DFT results

DFT (r2SCAN) run on tetragonal BaTiO3 (P4mm), Ni on Ti's site (remark: the perfect host is probably unstable at 0 K) finished: unpaired-electron count n_unp at a net charge of 0 = 0.0, unpaired-electron count n_unp at a net charge of -2 = 2, local magnetic moment on the Ni atom in charge state -2, within its PAW sphere = 1.66 μ_B
DFT (r2SCAN) run on 4H-SiC, vanadium on the Si site, site 2a, first coordination shell 4 × C, average site–C distance 1.88 Å finished: unpaired-electron count n_unp at a net charge of +1 = 0.0, unpaired-electron count n_unp at a net charge of 0 = 1, unpaired-electron count n_unp at a net charge of -1 = 2, local magnetic moment on the V atom in charge state 0, within its PAW sphere = 0.96 μ_B, local magnetic moment on the V atom in charge state -1, within its PAW sphere = 1.77 μ_B